Compound & Space group & Functional & Result \\
\hline
Ca$_{2}$AsCl & R$\bar{3}$m, #166 & HSE06 hybrid DFT & calculated energy band gap 2.05 eV \\
BaCu$_{2}$SeS & Pnma, #62 & r2SCAN+rVV10 & heat of formation -1.11 eV per atom \\
Ti$_{3}$Ge$_{3}$Sb$_{2}$S & Cmme, #67 & r2SCAN meta-GGA & calculated energy band gap 0.00 eV \\
CsBaScGe$_{2}$O$_{7}$ & P$\bar{1}$, #2 & r2SCAN meta-GGA & volume per atom 15.4 Å³ per atom \\
RbBiO$_{2}$ & C2/c, #15 & r2SCAN+rVV10 & volumetric mass density 6.62 g/cc; cohesive energy 3.78 eV per atom \\
Nb$_{2}$OsB$_{2}$(111) surface & P4/mnc, #128 & r2SCAN meta-GGA & E$_{surf}$ 3.06 J/m2 \\
charge-neutral VV centre with a pair of back-site tin atoms in 3C-SiC subjected to (−0.35, −0.35, +0.5)% strain & - & PBE spin-spin tensor & zero-field splitting D 1487 MHz \\
Lu$_{3}$SbSe$_{6}$(010) surface & C2/c, #15 & r2SCAN+rVV10 & ionisation energy 5.69 eV \\
KPbOF & P4/nmm, #129 & r2SCAN+rVV10 & volume per atom 22.3 Å³ per atom \\
Al$_{42}$Ga$_{4}$In$_{2}$N$_{48}$:O & - & HSE (32% exact exchange) with Kumagai-Oba charge correction & (+/−) level depth 0.206 eV; energy for optical ionization 1.82 eV \\
KZnSb & P6$_{3}$/mmc, #194 & HSE06 hybrid DFT & calculated energy band gap 1.42 eV \\
ScAg$_{2}$Al(100) surface & Fm$\bar{3}$m, #225 & DFT (PBE) & E$_{surf}$ 1.30 J/m2 \\